Simulation summary

Ag₂RaS₄Sn in Ama2, no. 40 by r²SCAN (remark: another defect is cheaper) → energy of the cheapest swap of two unlike atoms 2.36 eV
L21 GaNbRu₂, elements: metals by r²SCAN → energy of the cheapest swap of two unlike atoms 1.40 eV
GaTe in P-3m1, elements: metals by r2SCAN+rVV10 → energy of the cheapest swap of two unlike atoms 3.03 eV
AsLiSr in P6̄m2, no. 187, elements: metals by r²SCAN (remark: another defect is cheaper) → energy of the cheapest swap of two unlike atoms 2.99 eV
CuGeRbS₃ in C2/c, no. 15, elements: metals by r²SCAN → energy of the cheapest swap of two unlike atoms 1.32 eV
S₃TeW₂ in P3m1, no. 156, elements: metals by r²SCAN → energy of the cheapest swap of two unlike atoms 7.51 eV
ZrPtSn in F-43m, elements: metals by r²SCAN → energy of the cheapest swap of two unlike atoms 4.32 eV
Ac2BiO2 in Cmce, elements: metals by r²SCAN → energy of the cheapest swap of two unlike atoms 7.61 eV
Cu₃La₃Sb₄ in I4̄3d, no. 220, elements: metals by r²SCAN → energy of the cheapest swap of two unlike atoms 5.24 eV
B₂Co₅FeTa₂ in P4/mbm, no. 127, elements: metals by r²SCAN → energy of the cheapest swap of two unlike atoms 0.95 eV
InLi₂ in P3̄m1, no. 164 by r²SCAN → energy of the cheapest swap of two unlike atoms 0.32 eV
Al₂Co₃Ir₃ in P4/mmm, no. 123, elements: metals by r²SCAN → energy of the cheapest swap of two unlike atoms 0.69 eV
pre-perovskite PbTiO3 in I4/m by HSE → energy of the cheapest swap of two unlike atoms 1.82 eV
NaNbTe2 in P21/m by r2SCAN+rVV10 → energy of the cheapest swap of two unlike atoms 3.25 eV
MoPt3 in C2/m, elements: metals by r²SCAN → energy of the cheapest swap of two unlike atoms -0.04 eV
Ga₂Mn₅Si in I4/mmm, no. 139 by r²SCAN → energy of the cheapest swap of two unlike atoms 0.19 eV